{"compound": "structurally rearranged model of a-Si₃N₄ with F and NH species", "system": "one impact of a neutral 50 eV Ar atom, incident along the normal, on a line that passes 1.77 Å from H 0.7 Å above the top and 1.30 Å from N at the top, slab at 0 K, depths below the host's highest atom, negative above it", "method": "r2SCAN molecular dynamics", "remark": "the total energy wasn't well conserved; one trajectory, not a mean; a learned potential made the glass", "gain in potential energy (at 25 fs) [eV]": 21.93, "gain in potential energy (at 33.1 fs) [eV]": 21.24, "gain in potential energy (at 58.3 fs) [eV]": 30.62, "gain in potential energy (at 100.8 fs) [eV]": 29.25, "gain in potential energy (at 157.3 fs) [eV]": 23.85, "gain in potential energy (at 190.2 fs) [eV]": 21.97}
{"compound": "clean (0001) surface of cobalt", "system": "reaction MoO2Cl2 → MoOCl2* + O* at a full inhibitor layer of butanethiol (bound by BuSH → C4H9S* + ½ H2; 6.1 per nm²), 1.47 nm² surface unit cell, gas-phase pressure of 10 Pa", "method": "transition-state theory on optB88-vdW//r2SCAN+rVV10", "remark": "not checked against measurements; from a constrained structure, not a true saddle; the inhibitors move aside, over an unknown barrier; the top may be a constrained point on the way into the layer; with estimated vibrations", "Arrhenius activation energy of the reaction from the adsorbed state (400 °C) [eV]": 2.79, "log10 of the rate constant of the reaction from the adsorbed state in s⁻¹ (400 °C)": -8.1, "log10 of the reverse rate constant in s⁻¹ (400 °C)": 4.5, "log10 of the forward rate per site in s⁻¹, ignoring the reverse reaction (400 °C)": -17.1}
{"compound": "•Si≡Si3 defect near the Al₂O₃/Si(001) interface", "system": "0.9 Å into the Si from interface 1, the upper (001) face of Si against Al2O3, total charge 0, reaction: Si-H + HF → Si-F + H2", "method": "r²SCAN", "remark": "one path at one site in one model; the bonds that change differ from those named; only H's modes are counted; not checked against measurements", "zero-point correction to the forward barrier (with hydrogen) [eV]": -0.074, "zero-point correction to the forward barrier (with deuterium) [eV]": -0.053, "zero-point correction to the reverse barrier (with hydrogen) [eV]": -0.029, "zero-point correction to the reverse barrier (with deuterium) [eV]": -0.020, "zero-point correction to the reaction energy (with hydrogen) [eV]": -0.045, "zero-point correction to the reaction energy (with deuterium) [eV]": -0.032}
{"compound": "isolated He⁰–Br⁰ atom pair", "system": "lowest electronic state found, interaction energy divided by the bare nuclear Coulomb repulsion", "method": "scalar-relativistic r2SCAN", "remark": "not checked against measurements", "screening function (0.07 Å apart)": 0.587, "screening function (0.1 Å apart)": 0.491, "screening function (0.125 Å apart)": 0.428, "screening function (0.15 Å apart)": 0.373, "screening function (0.2 Å apart)": 0.284, "screening function (0.25 Å apart)": 0.221}